## monoclinic zirconium vanadium sulfide ZrVS$_4$ [C2/m]
r2SCAN+rVV10 results
average imaginary part of the interband relative permittivity (800–2500 nm): 7.9

## tetragonal CaLa$_2$YRh intermetallic [P4/mmm]
DFT (r2SCAN) results
average imaginary part of the interband relative permittivity (800–2500 nm): 32

## CoNi4Ga5 [P4/mmm]
DFT (r2SCAN) results
average imaginary part of the interband relative permittivity (800–2500 nm): 13

## Ag5As [Cm]
DFT (r2SCAN) results
average imaginary part of the interband relative permittivity (800–2500 nm): 39

## monoclinic La$_3$In$_2$Ga$_4$ intermetallic [C2/m]
DFT (r2SCAN) results
average imaginary part of the interband relative permittivity (800–2500 nm): 20

## DyPd2Si (dysprosium palladium silicide) [Pnma]
DFT (r2SCAN) results
average imaginary part of the interband relative permittivity (800–2500 nm): 32

## hexagonal gold lead antimonide AuPbSb [P6$_3$mc]
r2SCAN+rVV10 results
average imaginary part of the interband relative permittivity (800–2500 nm): 37

## tetragonal zirconium ruthenium silicide ZrRu$_2$Si$_2$ [I4/mmm]
DFT (r2SCAN) results
average imaginary part of the interband relative permittivity (800–2500 nm): 23

## hexagonal cerium copper silicide CeCuSi [P6$_3$/mmc]
DFT (r2SCAN) results
average imaginary part of the interband relative permittivity (800–2500 nm): 25

## monoclinic copper molybdenum selenide CuMo$_6$Se$_6$ [C2/m]
r2SCAN+rVV10 results
average imaginary part of the interband relative permittivity (800–2500 nm): 4.4

## Zr2MoAl [P4/mmm]
DFT (r2SCAN) results
average imaginary part of the interband relative permittivity (800–2500 nm): 30

## monoclinic gadolinium boride Gd$_2$B$_5$ [P2$_1$/c]
DFT (r2SCAN) results
average imaginary part of the interband relative permittivity (800–2500 nm): 28

## orthorhombic ordered ZrTa$_{0.5}$Nb$_{0.5}$Ge [Immm]
DFT (r2SCAN) results
average imaginary part of the interband relative permittivity (800–2500 nm): 31

## tetragonal Ti$_2$RuIr intermetallic [P4/mmm]
DFT (r2SCAN) results
average imaginary part of the interband relative permittivity (800–2500 nm): 24

## tetragonal Pt$_4$AgZn$_5$ intermetallic [P4/mmm]
DFT (r2SCAN) results
average imaginary part of the interband relative permittivity (800–2500 nm): 22

## tetragonal Ta$_5$Ga$_2$Sn intermetallic [I4/mcm]
DFT (r2SCAN) results
average imaginary part of the interband relative permittivity (800–2500 nm): 31